- NbHf2Se2Te4 [P3m1], uniaxial strain ∥ [11-20]: +1.5%, transverse dimensions constant: rVV10 density of states within about 0.2 eV of the Fermi level 0.430 states/eV per atom, energy relative to the unstrained cell 1.613 meV/atom, uniaxial stress, positive in tension 1.177 GPa
- CuPt5 [Cmmm]: r2SCAN+SOC density of states within about 0.2 eV of the Fermi level 0.975 states/eV per atom
- Cr2LaSi2C [P4/mmm]: PBEsol density of states within about 0.2 eV of the Fermi level 0.711 states/eV per atom
- In3P2 [P-3m1]: LDA (VWN) (remark: doubtful) density of states within about 0.2 eV of the Fermi level 0.349 states/eV per atom
- PbNiRuCd [F-43m]: LAK density of states within about 0.2 eV of the Fermi level 0.694 states/eV per atom, mean Fermi velocity 3.649 10⁵ m/s
- CoIrV [P63/mmc], (0001) biaxial strain, ε = -1.5%: MS2 density of states within about 0.2 eV of the Fermi level 0.669 states/eV per atom
- La2Fe2Al2C [C2/m], +1.6% biaxial strain in the (001) plane, other dimensions held: PBEsol density of states within about 0.2 eV of the Fermi level 0.752 states/eV per atom, energy relative to the unstrained cell 5.474 meV/atom, mean in-plane stress, positive in tension 2.930 GPa
- Co3TaTi4 [P4/mmm]: HSE06 density of states within about 0.2 eV of the Fermi level 0.644 states/eV per atom
- InCuZr [P63mc]: r2SCAN density of states within about 0.2 eV of the Fermi level 0.266 states/eV per atom
- AlTa2C MAX phase, ε_biax = -3% in the (11-20) plane, all other strains zero: r2SCAN density of states within about 0.2 eV of the Fermi level 0.276 states/eV per atom, energy relative to the unstrained cell 42.02 meV/atom, mean in-plane stress, positive in tension -16.89 GPa
- CoAg2Cu [P4/mmm]: SCAN density of states within about 0.2 eV of the Fermi level 0.362 states/eV per atom, mean Fermi velocity 6.311 10⁵ m/s, spin polarisation near the Fermi level -24.66 %, largest spin moment on one atom 2.119 μB
- Sc4GeSe2Te [P2/m]: r2SCAN density of states within about 0.2 eV of the Fermi level 0.413 states/eV per atom
- NbTaV [I4mm]: LDA (VWN) density of states within about 0.2 eV of the Fermi level 1.499 states/eV per atom, mean Fermi velocity 4.020 10⁵ m/s
- GaMg7 [P-6m2]: PBEsol density of states within about 0.2 eV of the Fermi level 0.415 states/eV per atom
- Y3AsBi2 [P-3m1], at the lattice parameters of Y3PBi2: HSE06 density of states within about 0.2 eV of the Fermi level 0.126 states/eV per atom
- Rh3Nb2W [P4/mmm]: r2SCAN+rVV10 density of states within about 0.2 eV of the Fermi level 0.737 states/eV per atom
- Sn2InPdBa [I4mm]: LDA (VWN) density of states within about 0.2 eV of the Fermi level 0.387 states/eV per atom
- AlNb [Fd-3m]: AM05 density of states within about 0.2 eV of the Fermi level 0.835 states/eV per atom
- AuCdSr2 [Amm2]: LDA+SOC density of states within about 0.2 eV of the Fermi level 0.635 states/eV per atom, mean Fermi velocity 4.181 10⁵ m/s
- NiAs-type AlAs [P63/mmc], (0001) biaxial strain, ε = +2.4%: optB88-vdW density of states within about 0.2 eV of the Fermi level 0.191 states/eV per atom, mean Fermi velocity 6.839 10⁵ m/s, energy relative to the unstrained cell 8.749 meV/atom, mean in-plane stress, positive in tension 3.259 GPa
- GaPtZr [P63/mmc], uniaxial strain ∥ [11-20]: +1.5%, transverse dimensions constant: LDA density of states within about 0.2 eV of the Fermi level 0.515 states/eV per atom, energy relative to the unstrained cell 3.608 meV/atom, uniaxial stress, positive in tension 4.663 GPa
- Pb4AgAu [P4/mmm]: optPBE-vdW density of states within about 0.2 eV of the Fermi level 0.669 states/eV per atom
- Sn2MgS3 [P-3m1]: PBEsol density of states within about 0.2 eV of the Fermi level 0.040 states/eV per atom, shear modulus (Hill average) 32.09 GPa, Young's modulus (Hill average) 82.87 GPa, elastic constant C11 102.3 GPa, elastic constant C12 40.80 GPa, elastic constant C13 52.23 GPa
- Sn2InNi3 [P6/mmm], ε_biax = +3% in the (0001) plane, all other strains zero: PBEsol density of states within about 0.2 eV of the Fermi level 0.389 states/eV per atom, energy relative to the unstrained cell 25.76 meV/atom, mean in-plane stress, positive in tension 7.501 GPa